Calculated properties

rhombohedral lanthanum aluminium oxide [R-3c], vanadium at the Al position, μ_tot(q = 0) = 2 μB, μ_tot(q = -1) = 3 μB
functional: DFT-r2SCAN
remark: the carrier changes its orbital on the way; from an extrapolated curve; such barriers missed their lab check, and real ones can be far lower
Eb,n (classical, CC diagram, q = 0 before capture): 0.00 eV
classical hole-capture energy barrier from the crossing of the configuration-coordinate curves, initial charge -1: 1.98 eV

non-crystalline In–Ga–Zn oxide with [In]:[Ga]:[Zn] = 10:1:1, O atom (neighbours Ga at 1.99 Å (which has 5 O), In at 2.10 Å (5 O), In at 2.16 Å (5 O), In at 2.48 Å (6 O)), melt-quench model no. 6, without defects, 1 eV smearing, energy calibration from the experimental ZnO peak position
functional: r²SCAN with half a core hole
remark: not checked against measurements; a learned potential made the glass
peak absorption cross section at the oxygen K edge (1st peak out of 2): 1.07 Mb
O K-edge absorption cross section at the 2nd of 2 peaks: 1.26 Mb

Ti-site Zr at the (113) twin boundary in the C54 phase of TiSi2, substituting on the most open Ti site, one solute atom per 0.72 nm², with a the shortest axis and c the longest
functional: DFT-r2SCAN
remark: not checked against measurements
segregation energy from substitutional solution in the TiSi2 bulk (negative when the solute is bound): -0.39 eV

ZrB2 [P6/mmm], Os migration by the interstitial mechanism
functional: optB86b-vdW on r²SCAN geometries
remark: not checked against measurements; may not be converged with the cell's size
formation energy of the highest transition state for Os migration, referenced to bulk Os: 12.56 eV

second transition state in the aqueous cleavage of the Si-Cl bond of Si(SiH3)3-Cl (a cluster model of silicon after a halogen's etch) by water, 2 further explicit waters, in pure water, associative path; at this point: Si-Cl breaks and H transfer
functional: B3LYP-D4/C-PCM
Si-Cl bond distance (bond to the leaving group): 2.742 angstrom
magnitude of the imaginary vibrational frequency: 412 cm^-1

Sc diffusion along the (11-21)[1-100] symmetric tilt grain boundary in hcp Ru
functional: DFT-PBEsol
remark: the same calculation in r2SCAN missed its lab check
segregation energy from the energetically most favorable site in bulk ruthenium (negative if exothermic): -0.61 eV

HCOOH/wz-ZnO(10-10) (clean), molecular adsorption, coverage 0.75 nm⁻²
functional: r²SCAN+rVV10
remark: at best metastable, as a reacted form is lower in r2SCAN+rVV10
shortest bond from adsorbate O to surface Zn: 1.97 angstrom
shortest bond from adsorbate C to surface O: 1.47 angstrom
H-bond distance (shortest), adsorbate O-H donor, H···O acceptor: 2.18 angstrom
largest C-O bond length change, adsorbed minus free molecule: 0.120 angstrom
largest O-H bond length change, adsorbed minus free molecule: 0.010 angstrom
largest C-H bond length change, adsorbed minus free molecule: 0.005 angstrom

gaseous TaCl4(NiPr2), name: tetrachloro(diisopropylamido)tantalum
functional: r²SCAN-D4//ωB97X-D3(BJ)
remark: not checked against measurements; the ion is at best metastable
adiabatic IE: 7.97 eV

isolated Mo_ad on Cu(111) with a 1/4 ML I adlayer
functional: r²SCAN+rVV10
remark: the added element's arrangement is assumed
shortest interatomic distance to Cu at the top of the lowest hopping barrier: 2.56 angstrom
perpendicular height at the transition state for the most favourable hop, referenced to the clean surface's highest atom: -0.13 angstrom
Bader charge at the saddle point for the most favorable hop: 0.72 e
abs(μ_spin) on the adatom (Hirshfeld, easiest-hop saddle): 3.42 μB

gallium mononitride (GaN), complex of Ca at the Ga position and Sc at the Ga position (Ca_Ga–Sc_Ga), charge +1, spin 1, about Cs symmetry, nucleus: Ga with 4 N at 1.93 to 1.95 Å, 4.66 Å from the atom with the most spin, mean of 2 alike
functional: DD-PBE0 on HSE06 geometries
Voronoi spin population of the atom: 0.004 electrons

non-crystalline In–Ga–Zn oxide with [In]:[Ga]:[Zn] = 4:2:3, O atom (neighbours Ga at 1.87 Å (which has 4 O), In at 2.13 Å (4 O), In at 2.28 Å (6 O), In at 2.40 Å (6 O); H at 2.15 Å; 2.15 Å from the defect) at an O vacancy with one H 2.2 Å away (charge -1; as H on metal; the missing O was bonded to 2 In and 2 Ga; the metals nearest to the vacant site are In at 1.5 Å, Zn at 1.7 Å, In at 2.3 Å, Ga at 2.8 Å and Ga at 3.7 Å)
functional: LAK on r²SCAN geometries
remark: such values missed their lab check; a learned potential made the glass; metals trap two of the electrons, and in HSE06 such forms are almost never as stable as charge +1
C_Q(¹⁷O): 3.20 MHz
electric-field-gradient (EFG) asymmetry η: 0.89

Mo(N(CH3)2)4/CH3OH thermal ALD process for Mo on Mo(111), doses: 10 Pa for 2 s then 100 Pa for 10 s, with 5 s purges
functional: a mean-field microkinetic model on optB88-vdW//rev-vdW-DF2 (worse than guessing on published processes)
remark: this model missed its lab check; the model has no sink for the precursor's carbon, so any that stays limits growth; saturation is unsure, as dense layers rebuild the surface; no growth of Mo, with solid C favoured; that may be false, as this functional puts deposition too far uphill
net growth per cycle (GPC) of Mo at 100 °C: 0.00 atoms/nm²
net growth per cycle (GPC) of Mo at 200 °C: 0.00 atoms/nm²
net growth per cycle (GPC) of Mo at 300 °C: 0.00 atoms/nm²
net growth per cycle (GPC) of Mo at 400 °C: 0.0060 atoms/nm²

the second transition state in the aqueous oxidation of the Si-C bond of Si(OH)F2-CH2SiH3 (a cluster model of SiC or SiCO) by H2O2 with F⁻, 3 further explicit waters, etchant at 1 mol/L, its parts already together, multistep oxidation; at this point: Si-O forms and 3 H transfers
functional: ωB97M-V/SMD//B3LYP-D4
Si-C WBO (bond to leaving group): 0.67
intrinsic atomic orbital partial charge on the central silicon atom: 1.83 e
q_IAO(leaving C): -1.10 e
Wiberg index for the partially formed Si-O bond: 0.45

outward diffusion of N at the Pt(111) surface, the most weakly bound atom of an adsorbed layer of 10.6 N atoms/nm² (5 per cell), with the others left on the surface, from its most stable site up to 2.15 Å deep to that on the surface
functional: BEEF-vdW on rescaled rev-vdW-DF2 geometries
remark: not checked against measurements
overall ΔE‡ (no ZPE correction): 1.29 eV

zinc-blende boron nitride, Cr at the B position (Cr_B), charge -2, spin 5/2, about Td symmetry, nucleus: Cr with 4 N at 1.88 Å, part of the defect and with the most spin
functional: DFT-HSE06
remark: not checked against measurements
CQ(⁵³Cr): 0.00 MHz

the reaction SiH3Cl* → SiH2Cl* + H* on Ni/Si-terminated NiSi(111) precovered with 7.8 Ni per nm², 1.16 nm² cell
functional: harmonic transition-state theory on rev-vdW-DF2
remark: this method missed its lab check on clean surfaces' barriers; an adsorbed state may be short-lived; the saddle is mainly another motion than the bond's breaking
log₁₀(k_−1/s⁻¹), reverse step, per site with θ = 1 for each reacting adsorbate, T = 300 °C: 4.6

hydrolytic Si–F scission in Si(OH)3-F by H3O⁺ under acidic aqueous conditions, without additional explicit water molecules, etchant 1 mol L⁻¹, associative route
functional: ωB97M-V/C-PCM//B3LYP-D4
remark: this method missed its lab check; the change with temperature is unreliable; with so few waters the barrier may be far off
log₁₀(k_TST/s⁻¹) per bond (80 °C, [etchant] = 1 M): -6.7
log₁₀(k_TST/s⁻¹) per bond (160 °C, [etchant] = 1 M): -4.3

β-Si3N4(0001) with 6.0 NH2 and 6.0 NH per nm², reaction N-SiH(NH2)(NMe2)* + NH3 → N-SiH(NH2)2* + HNMe2 (co-reactant's ligand exchange; following N-H* + SiH(NMe2)3 → N-SiH(NMe2)2* + HNMe2 and then N-SiH(NMe2)2* + NH3 → N-SiH(NH2)(NMe2)* + HNMe2; the grafted Si is bonded to one NH of the surface), 1.50 nm² cell
functional: transition-state theory on rev-vdW-DF2//r²SCAN+rVV10
remark: r2SCAN+rVV10 missed its lab check on barriers
base-10 logarithm of the forward reaction rate (s⁻¹ per vacant site) for the gaseous reactant at 1 Torr and 100 °C: -11.6
base-10 logarithm of the forward reaction rate (s⁻¹ per vacant site) for the gaseous reactant at 1 Torr and 200 °C: -8.8
base-10 logarithm of the forward reaction rate (s⁻¹ per vacant site) for the gaseous reactant at 1 Torr and 300 °C: -7.0
base-10 logarithm of the forward reaction rate (s⁻¹ per vacant site) for the gaseous reactant at 1 Torr and 400 °C: -5.6
log10(kf/s⁻¹) at 100 °C starting from the adsorbed pre-reaction complex: -6.0
log10(kf/s⁻¹) at 200 °C starting from the adsorbed pre-reaction complex: -2.4

regular O atom near the interface of Al2O3 on cation-terminated In0.5Ga0.5As(001), 1.0 Å into the amorphous Al2O3 from interface 1, the upper cation-terminated (001) face of In0.5Ga0.5As against Al2O3, total charge +1, reaction: H in a bond of the channel → H on the interface's O
functional: HISS + transition-state theory with a kT/h prefactor
remark: one path at one site in one model; not checked against measurements
order of magnitude, log10(k/s⁻¹), of the forward rate with zero-point vibrational energy correction at 125 °C: 7.4
order of magnitude, log10(k/s⁻¹), of the forward rate with zero-point vibrational energy correction at 400 °C: 9.9
log10 k_−1 (k_−1 in s⁻¹, reverse step, ZPE-corrected) at 125 °C: -5.6
log10 k_−1 (k_−1 in s⁻¹, reverse step, ZPE-corrected) at 400 °C: 2.2

the aqueous cleavage of the In-P bond of In(OH)2(H2O)-PH2 (a cluster model of InP) by water, 6 further explicit waters, in pure water, hydrolysis
functional: ωB97M-V/SMD//B3LYP-D4
remark: this method missed its lab check; includes the metal's uptake of water; the metal may hold too few waters
ΔG(separated reactants → reactant complex) at 25 °C: -19.1 kJ/mol
Gibbs free energy of the first transition state (H transfer) relative to the separated reactants at 25 °C: 77.3 kJ/mol
G_INT − ΣG(isolated reactants) at 25 °C for the intact-bond intermediate with nothing new on the metal apart from water: 15.8 kJ/mol
G(product complex) − G(separated reactants) at 25 °C: 9.1 kJ/mol

amorphous Ga-Zn mixed oxide with a molar Ga-to-Zn ratio of 1:5, Zn atom (bonded to 3 O and 1 H; to 4 O without the defect; 1.59 Å from the defect) at an O vacancy holding two H (charge 0; as two H on metals; the missing O was bonded to 4 Zn; nearest metals Zn at 1.6 Å, Zn at 2.1 Å, Zn at 2.1 Å, Zn at 2.7 Å and Zn at 3.5 Å)
functional: HSE06 on r²SCAN geometries
remark: such values missed their lab check; a learned potential made the glass; includes a lasting rearrangement of the glass
⁶⁷Zn NQCC (C_Q): -22.0 MHz

ferroelectric orthorhombic hafnium(IV) oxide, complex of Al at the Hf position and F at the O position (Al_Hf–F_O), charge +1, spin 1/2, on the O site with 3 Hf at a mean 2.10 Å, about C1 symmetry, nucleus: O with 3 Hf at 2.01 to 2.21 Å, 2.78 Å from the atom with the most spin
functional: DD-PBE0 on HSE06 geometries
remark: a lower, rearranged state exists; the electron may be partly the host's own
a_iso(¹⁷O): -6.13 MHz
anisotropic part b of the ¹⁷O hyperfine interaction (A∥ = a_iso + 2b): -5.66 MHz
¹⁷O quadrupole coupling constant: 1.72 MHz
Voronoi spin population of the atom: 0.032 electrons

amorphous In-Zn mixed oxide with a molar In-to-Zn ratio of 1:3, Zn atom (bonded to 4 O; 3.44 Å from the defect) at an O vacancy holding one H (charge +1; as H on metal; the missing O was bonded to 1 In and 3 Zn; nearest metals Zn at 2.0 Å, Zn at 2.1 Å, In at 2.4 Å, Zn at 2.8 Å and Zn at 3.4 Å)
functional: DFT-r2SCAN
remark: such values missed their lab check; a learned potential made the glass
⁶⁷Zn NQCC (C_Q): 10.5 MHz
electric-field-gradient (EFG) asymmetry η: 0.55

bixbyite diindium trioxide, complex of Ga at the In position and N at the O position (Ga_In–N_O), global-minimum configuration found for each charge state
functional: DFT-HSE06
remark: not checked against measurements
minimum principal component of the elastic dipole tensor, charge state -1, Fermi level at the valence band maximum (positive for expansion): -6.1 eV
middle eigenvalue of the elastic dipole tensor, charge state -1, EF at the valence band maximum (positive for lattice expansion): -5.4 eV
P_max(q = -1, EF = E_VBM), largest eigenvalue of the elastic dipole tensor (positive = expansion): -4.0 eV

H/Ge(111) at a coverage of one H on every top-layer Ge atom, etch step (*Ge)GeH3 + *Ge-H → *Ge + *Ge + GeH4(g) (GeH4 leaving, with a neighbour's H; once the site has reacted with 2 H2), supercell cross-section 1.25 nm²
functional: r²SCAN+rVV10
remark: this method missed its lab check on barriers; may include the relief of strain in an etched pit
reverse barrier from the adsorbed products: 0.42 eV

AlH(CH3) adsorbed on the (110) face of IrAl terminated by both aluminum and iridium and already bearing 15.6 iridium adatoms per square nanometer, cell cross-section 1.02 nm^2
functional: rev-vdW-DF2
remark: a bond is so stretched that an adsorbate may be little more than its pieces; an adsorbed state may be short-lived
net QTAIM charge on the adsorbate: 1.28 e
adsorption-induced work function change: -0.33 eV
top harmonic vibrational frequency of the adsorbed species: 3027 cm^-1

gas-phase protolysis Pt(CH3)CpCl2 + HCl → PtCpCl3 + CH4
functional: r²SCAN-D4//ωB97X-D3(BJ)
remark: the same calculation in ωB97M-V missed its lab check on activation energies
activation enthalpy at 298 K relative to the separated reactants on the singlet surface: 140.5 kJ/mol

the reaction TiCl3* → TiCl2* + Cl* on Si/Ti-terminated Ti5Si3(0001)
functional: harmonic transition-state theory on RPBE//rev-vdW-DF2
remark: the program warned about an electronic state
log10 kf(200 °C) in s⁻¹: 8.0
log10 kf(300 °C) in s⁻¹: 8.8
log10 kf(400 °C) in s⁻¹: 9.4
log₁₀(k_−1/s⁻¹), reverse step, per site with θ = 1 for each reacting adsorbate, T = 300 °C: 5.4

bare Au(111) substrate, ordered monolayer of C6H6O (R-OH → RO* + ½ H2, R = phenyl), 3.43 molecules/nm², 1 per cell
functional: optB88-vdW on rev-vdW-DF2 geometries
remark: not checked against measurements; noisy by about 0.05 eV; without the herringbone reconstruction
bare-substrate work function: 5.49 eV

the product complex of the gas-phase protolysis WH2Cl4 + H2 → WH3Cl3 + HCl, singlet
functional: ωB97X-D3(BJ) (ωB97X-V for some structures)
S_rel (298 K, 1 bar, separated reactants as zero): -70.4 J/(mol K)

beta-Ga2O3 [C2/m], In on Ga's site next to interstitial O, charge -1, spin 1/2, on the Ga site with 6 O at a mean 2.00 Å, about C1 symmetry, nucleus: O with 3 Ga at 1.86 to 1.92 Å, 2.15 Å from the atom with the most spin
functional: DFT-HSE06
remark: this charge is never the stable one
a_iso(¹⁷O): -57.5 MHz
anisotropic part b of the ¹⁷O hyperfine interaction (A∥ = a_iso + 2b): -29.7 MHz
¹⁷O quadrupole coupling constant: 3.90 MHz
EFG asymmetry (Vxx − Vyy)/Vzz: 0.23
Voronoi spin population of the atom: 0.165 electrons
s-projected spin magnetization within the atom's PAW sphere: 0.008 electrons

SiCl4 adsorbate on delta-Ni2Si(100) indexed with b < a < c, Ni termination, precovered with CH2CHCH2 at 2.9 nm⁻², cell cross-section 1.05 nm^2
functional: optB88-vdW//rev-vdW-DF2
remark: the same calculation in rev-vdW-DF2 missed its lab check on clean surfaces; it binds differently on the clean surface
coverage-induced change in adsorption energy from the clean surface (positive if weaker): 0.33 eV